At the rSCAN level, BaGaGeH [P3m1, #156] (on the lattice of SrGaGeH) shows a computed smallest valence-to-conduction band gap at the same k-point of 0.949 eV.